Computed values

When the (100) surface of TlSbF$_{6}$ in C2/m, monoclinic (11.4-Å-thick slab) is calculated with TASK, the EA is 3.38 eV.
We ran DFT-r2SCAN on the (100) surface of Cd$_{5}$OS$_{4}$ in I$\bar{4}$m2, tetragonal (6.1-Å-thick slab) (remark: doubtful: the cells may differ in a second way, such as a distortion that only some of them made, so their differences needn't come from the stated change) and found that its EA is 4.37 eV.